Computed values

According to r2SCAN hyperfine tensor, the neutral VV center in 3C-SiC with two back Sn atoms has an anisotropic hyperfine constant b of ¹³C at C1 of 21.4 MHz. According to HSE, lead tin sulfide (PbSn₂S₆) [P3̄1m] has a calculated minimum vertical gap between the valence and conduction bands of 1.67 eV. At the r²SCAN level, Ba2Ag6S5 [P-1] shows an average volume per atom of 23.3 Å3/atom. At the VASP (PBE, rigid bands) level, Br|Ge4Si2|Br with 20×10¹² holes per cm² shows an electric-field-induced change in Eg of 156 meV and a capacitive effective thickness of 1.56 nm. At the r2SCAN-D4 level, K on framework Al in siliceous CHA zeolite with 0 Ge shows an E_bind(CO₂) of 42.9 kJ/mol, a ρ_calc of 1.59 g/cc and a limiting pore aperture of 3.3 angstrom. At the GGA-PBE level, the (101̄2) surface plane of rhodium boride (RhB) [P6₃/mmc] shows an E_vac − EF of 4.97 eV. According to VASP (mBJ), a 10-micron film of 2H BP doped to a level of 3.5 x 10^15 per cm³ has a breakdown voltage of 667 V, a field giving 10⁴ impact ionizations per electron per centimeter of 1.18 MV/cm and a v_drift of electrons at breakdown of 0.990 10⁷ cm/s. According to GGA-PBE, the (103) surface plane of ThCr2Si2-type KNi₂Se₂ (spin-paired calculation) has an E_vac − EF of 3.88 eV. According to r²SCAN, ZrCuAu₂ intermetallic [Fm3̄m] has a crystal density of 13.21 g/cc, a decomposition energy (negative if stable) of 95 meV per atom, a cohesive energy Ec of 4.50 eV per atom and a DOS at EF of 0.61 per eV per atom. According to r²SCAN, praseodymium iron silicide (PrFeSi₃) [I4mm] (remark: 4f moments left out) has a maximum local moment m_max of 0.21 Bohr magnetons, a net magnetization of 0.02 T and a Fermi-level spin polarization magnitude of 8 %. According to r2SCAN+rVV10, the (110) surface plane of thorium gold arsenide (ThAuAs) [P4/nmm] has a surface energy γ of 1.11 J m⁻². According to r2SCAN+rVV10, the (001) surface of TaSiAs [P4/nmm] has an E_vac − EF of 5.26 eV. At the r²SCAN level, BaAuSn intermetallic [Imm2] shows a crystal density of 8.53 g/cc, a decomposition energy (negative if stable) of -23 meV per atom, a cohesive energy Ec of 3.71 eV per atom and a DOS at EF of 0.27 per eV per atom. At the r²SCAN level, a neutral B vacancy in MgAlBO4 [Pnma] shows a vacancy-induced Δμ_tot of 3 Bohr magnetons. At the r2SCAN+rVV10 level, AsEuLaSe [P4/mmm] (face: (0 0 1)) shows an A({001})/A_total from the Wulff construction of 34 %. At the r²SCAN level, the (001) surface plane of BaPdAl intermetallic [P4/nmm] shows an E_vac − EF of 2.02 eV. According to r2SCAN+rVV10, CsHN₂Si [Cmce] has a calculated energy gap of 2.67 eV. According to r²SCAN, lithium calcium fluoride (LiCaF₃) [R3c] has a crystal density of 3.02 g/cc, a decomposition energy (negative if stable) of 78 meV per atom and a cohesive energy Ec of 5.00 eV per atom. At the r²SCAN level, SmRu₂Be₂ intermetallic [I4/mmm] (remark: 4f moments left out; the magnetic order is undecided) shows a magnetic moment of 0.08 Bohr magnetons per atom. At the r2SCAN+rVV10 level, AgZn2GaSe4 [I-42m] shows an average volume per atom of 23.4 Å3/atom. At the HSE06, with the vacuum from r2SCAN+rVV10 level, the (010) surface plane of HgO₄S [Pmn2₁] shows an ionisation potential at the HSE06 level of 8.18 eV and a hybrid-functional (HSE06) electron affinity at the most stable facet of 4.85 eV. At the PBE with harmonic solubility and trapping level, H in Pd containing 1000 ppm of vacancies at 100 °C shows a decimal logarithm of the effective Sieverts solubility in mol·m⁻³·Pa^(−1/2) of 2.36. At the r2SCAN (on a learned potential's structures, which DFT didn't relax again where its forces were small, with any size correction from that potential's own relaxations) level, sodium molybdenum oxide (Na₂MoO₄) [Fd3̄m] (ion: Na, by: vacancy, directions: 3) shows a sodium vacancy migration energy for three-dimensional diffusion of 0.53 eV. According to r²SCAN, the (102) surface plane of rhodium cadmium germanide (Rh₂CdGe) [P4/mmm] has an E_vac − EF of 4.79 eV. At the r²SCAN level, lanthanum yttrium aluminum oxide (LaYAl₂O₆) [R32] shows a crystal density of 5.95 g/cc, a decomposition energy (negative if stable) of 32 meV per atom and a cohesive energy Ec of 6.82 eV per atom. According to G₀W₀@r2SCAN, with the vacuum from r2SCAN, the (100) surface plane of mercury indium gallium sulfide (HgInGaS₄) [I4̄] has a quasiparticle ionisation energy (IE) from G_0W_0 of 7.99 eV and an E_vac − E_CBM (G_0W_0) of 5.33 eV. At the learned potential, on a structure that it relaxed and DFT didn't level, the (210) surface of NbOsP [Pnma] shows a nitrogen adsorption energy predicted by a machine-learning interatomic potential on a structure optimised by the potential rather than by DFT of -0.62 eV. At the r2SCAN+rVV10 level, the (101̄3) surface plane of YZnGa intermetallic [P6₃/mmc] shows a surface energy γ of 1.48 J m⁻². At the DFT code (r2SCAN) level, ⅔ H + ⅓ SiH3 on Si(111) shows an electron affinity of 4.03 eV. According to r²SCAN, iridium beryllium tin boride (Ir₆BeSn₅B) [P6̄2m] has a magnetic moment of 0.00 Bohr magnetons per atom. According to HSE, lutetium scandium vanadium oxide (LuScV₂O₈) [I4̄m2] has a calculated energy gap of 4.30 eV. At the r²SCAN level, iron aluminum silicide (Fe₅AlSi₄) [P2₁2₁2₁] shows a magnetic moment of 0.64 Bohr magnetons per atom.